Calculated properties

With r2SCAN+rVV10, we obtain for Cs<sub>3</sub>SrGe<sub>2</sub>Cl<sub>9</sub> (P-3m1) an electron mass (in the ab plane) of 0.62 m_e and an electron mass (along c) of 0.98 m_e.
Calculations on Cs3WH7 (Fmm2) with DFT-r2SCAN yield an electron mass (along c) of 1.0 m_e, an electron mass (along b) of 1.1 m_e and an electron mass (along a) of 1.4 m_e.
With r2SCAN+rVV10, we obtain for RbPa2SbS8 (Cm) an electron mass (along b) of 9.4 m_e and an electron mass (along a) of 12 m_e.
Calculations on C<sub>24</sub>H<sub>16</sub>Cu<sub>2</sub>FeI<sub>4</sub>N<sub>8</sub> (P-1) with r2SCAN+rVV10 yield an electron mass (along c) of 1.1 m_e, an electron mass (at 16° from [1−10]) of 7.4 m_e and an electron mass (at 20° from [110]) of 13 m_e.
Calculations on Ba<sub>2</sub>ScHO<sub>3</sub> (P4/nmm) with DFT-r2SCAN yield an electron mass (in the ab plane) of 0.63 m_e and an electron mass (along c) of 3.4 m_e.
With r2SCAN+U+rVV10, we obtain for MnAlBr<sub>6</sub> (C2/m) an electron mass (at 22° from the normal to the ab plane) of 1.0 m_e, an electron mass (along b) of 2.7 m_e and an electron mass (at 20° from [101]) of 46 m_e.
With r2SCAN+rVV10, we obtain for CsAuPo (Pmma) an electron mass (along a) of 0.20 m_e, an electron mass (along b) of 0.61 m_e and an electron mass (along c) of 0.80 m_e.
With r2SCAN+U+rVV10, we obtain for RbMnRuCl<sub>6</sub> (P312) an electron mass (in the ab plane) of 3.8 m_e and an electron mass (along c) of 39 m_e.
With DFT-r2SCAN, we obtain for Hf2ON2 (P1) an electron mass (at 19° from the normal to the ab plane) of 0.62 m_e, an electron mass (at 19° from [11−1]) of 0.66 m_e and an electron mass (at 20° from a) of 0.69 m_e.
Calculations on ZnSeO<sub>3</sub>·H<sub>2</sub>O (P2<sub>1</sub>/c) with r2SCAN+rVV10 yield an electron mass (at 16° from c) of 3.8 m_e and an electron mass (across that direction) of 5.1 m_e.
With r2SCAN+rVV10, we obtain for RbCuAuBr6 (P1) an electron mass (at 27° from [111]) of 7.7 m_e, an electron mass (at 11° from [1−1−1]) of 10 m_e and an electron mass (at 6° from [01−1]) of 20 m_e.
Calculations on Li<sub>3</sub>Mg<sub>2</sub>WO<sub>6</sub> (C2/m) with r2SCAN+U yield an electron mass (along a) of 1.6 m_e, an electron mass (normal to the ab plane) of 12 m_e and an electron mass (along b) of 15 m_e.